[r2SCAN+rVV10] C8H8OS [P21/c]: V/N = 9.6 Å³ per atom
[r2SCAN+U] CeK3O8P2 [P21/m]: C46 = -0.7 GPa